Simulation summary

A (010)-oriented surface of monoclinic NiWO₄ (P2/c, no. 13) (11.2 Å film) was studied in r²SCAN (remark: not the ground state), where its surface energy equals 1.11 J/m2.
Within r2SCAN+SOC, a (010)-oriented surface of monoclinic BaCuBiTe₃ (P2₁/m, no. 11) (13.2 Å film) (remark: doubtful: it includes the strain energy of another functional's geometry) is found to have a surface energy of 0.34 J/m2.
Within HSE06, the (110) surface of Na2LiCoH6 (Fm-3m) (7.4 Å film) is found to have a surface energy of 0.62 J/m2.
The (10-10) surface of Zr6RuIn (R-3) (7.0 Å film) was studied in optB88-vdW (remark: doubtful: it includes the strain energy of another functional's geometry), where its surface energy equals 1.73 J/m2.
Within PBEsol, a (110)-oriented surface of tetragonal Mn₃Co (P4/mmm, no. 123) (3.9 Å film) (remark: doubtful) is found to have a surface energy of 2.56 J/m2.
A (001)-oriented surface of monoclinic Cs₂ZrCl₄Br₂ (C2/m, no. 12) (12.2 Å film) was studied in HSE06, where its surface energy equals 0.03 J/m2.
The (0001) surface of PtPd3Bi8 (R-3) (11.7 Å film) was studied in optB86b-vdW (remark: doubtful: it includes the strain energy of another functional's geometry), where its surface energy equals 0.89 J/m2.
Within r²SCAN, the (100) surface of La5P4S (I4/mmm) (8.4 Å film) is found to have a surface energy of 1.25 J/m2.
Within LDA, a (112̄0)-oriented surface of hexagonal InSn (P6̄m2, no. 187) (19.4 Å film) (remark: doubtful: it includes the strain energy of another functional's geometry) is found to have a surface energy of 0.63 J/m2.
Within r2SCAN+SOC, a (100)-oriented surface of tetragonal LaIr₂B₂C (I4/mmm, no. 139) (5.8 Å film) is found to have a surface energy of 2.19 J/m2.
The (110) surface of TiRhCu (I4mm) (11.1 Å film) was studied in HSE03 (remark: doubtful: it includes the strain energy of another functional's geometry), where its surface energy equals 1.96 J/m2.
Within HSE06, the (001) surface of CuPdBiSe3 (P212121) (20.0 Å film) is found to have a surface energy of 0.17 J/m2.
Within HSE06, a (112̄0)-oriented surface of rhombohedral KZn₄P₃ (R3̄m, no. 166) (6.0 Å film) is found to have a surface energy of 0.56 J/m2.
A (101)-oriented surface of tetragonal RuIr₅Ga₄ (P4/mmm, no. 123) (11.2 Å film) was studied in SevenNet-l3i5 (machine-learned potential), where its surface energy equals 1.94 J/m2.
A (112̄0)-oriented surface of trigonal ordered In₀.₅Ga₀.₅As₀.₂₅Sb₀.₇₅ (P3m1, no. 156) (4.4 Å film) was studied in r2SCAN+D3(BJ), where its surface energy equals 0.43 J/m2.
Within PET-OMAD-S (machine-learned potential), a (110)-oriented surface of tetragonal HfZr₃NbN₅ (I4mm, no. 107) (4.5 Å film) is found to have a surface energy of 1.34 J/m2.